Computed values

## InGa3P2Sb2 (space group Amm2)
DFT-PBEsol results
Debye temperature from elastic constants: 286.2 K

## Cs2RbInI4 (space group P2/m)
DFT-PBEsol results
Debye temperature from elastic constants: 101.2 K

## CsRbAu2 (space group P4/mmm)
DFT-PBEsol results
Debye temperature from elastic constants: 107.1 K

## Zr2PtAl3 (space group Cmmm)
hybrid DFT (HSE06) results
Debye temperature from elastic constants: 407.9 K

## Mg2Ni4AsP3 (space group Amm2)
PET-OMat-S (machine-learned potential) results
Debye temperature from elastic constants: 321.4 K

## NaAgCaSnS4 (space group I-4)
DFT-PBEsol results
Debye temperature from elastic constants: 178.3 K

## Zr4CN3 (space group Cmmm)
DFT (r2SCAN) results
Debye temperature from elastic constants: 694.7 K

## ZnPb5Se6 (space group C2/m)
DFT-PBEsol results
Debye temperature from elastic constants: 172.9 K

## Nb2AuC (space group R3m)
DFT-PBEsol results
Debye temperature from elastic constants: 344.5 K

## MoNiCu2 (space group P4mm)
hybrid DFT (HSE06) results
Debye temperature from elastic constants: 403.2 K

## wurtzite-derived Mg2SbN3 (space group Cmc21)
DFT-PBEsol results
Debye temperature from elastic constants: 511.0 K

## NaIrS2 (space group R-3m)
DFT-PBEsol results
Debye temperature from elastic constants: 307.5 K